Simulation summary

According to r²SCAN+rVV10, AmBrCl in Pnma, No. 62 has a net moment of 2.33 μB/atom.

According to r2SCAN, Sr₄Ca₃Pd₂ in C2/m, No. 12 has a net moment of 0.00 μB/atom.

According to r2SCAN, Rb₂ZnNp₃O₁₂ in C2/m, No. 12 has a net moment of 0.00 μB/atom.

At the r²SCAN+U level, TlCa3Fe2O8 in Pmm2 shows a net moment of 0.00 μB/atom.

According to r2SCAN, orthorhombic perovskite calcium ruthenium trioxide has a net moment of 0.40 μB/atom.

At the r²SCAN+rVV10 level, Tl₃Pu₂ZrS₆ in C2/m, No. 12 shows a net moment of 0.92 μB/atom.

At the r²SCAN+rVV10 level, AcNb₆Cl₁₈ in R3̄, No. 148 shows a net moment of 0.04 μB/atom.

According to r2SCAN, Bi₂CdRhO₆ in R3, No. 146 has a net moment of 0.10 μB/atom.